{"compound": "near-interfacial oxygen vacancy in the HfO₂/Ge(001) system", "system": "3.5 Å into amorphous HfO₂ from interface 2, the lower (001) face of Ge against HfO₂, site bonded to 3 Hf", "method": "HSE06", "remark": "one site in one model; shallow levels aren't counted; the defect moves or rebonds away from this site; a lower structure may be missing", "charge state of lowest formation energy with EF at the germanium valence band edge [e]": 2, "stable charge state at the Ge CBM [e]": 0.00}